We ran HSE06 ΔSCF on r2SCAN+rVV10 geometries on a surface Ti atom (bonded to 6 O; 1.4 Å below the adsorbate-free surface's top heavy atom) beside reacted XeF2 (split into Xe (with no bond to the surface) and 2 × F (on Ti)) on anatase TiO₂(001) hydroxylated to 4.7 terminal OH groups/nm² (areal coverage of 0.78 per square nanometer) (remark: its lab check passed, but had no case like this; the real surface's full reconstruction is left out; its calibration, in a metal, may not carry over; other products may be lower; less sure for a transition metal in a compound) and found that its Ti 2p3/2 BE (vs. E_vac of the adsorbate-free surface, one-point calibration to experiment) is 463.51 eV.
We ran r2SCAN ΔSCF on r2SCAN+rVV10 geometries on a surface Ti atom (bonded to 3 N, and to 3 O of the adsorbate; 1.0 Å above the adsorbate-free surface's top heavy atom) beside intact adsorbed O3 on (111)-oriented TiN with one NH on every N site of the next growth layer (areal coverage of 1.08 per square nanometer) (remark: its lab check passed, but had no case like this; an idealized termination; its calibration, in a metal, may not carry over; at best metastable, as a reacted form is lower; a bond of the surface opens) and found that its Ti 2p3/2 core-level binding energy relative to E_F (calibrated against one experimental peak) is 455.84 eV.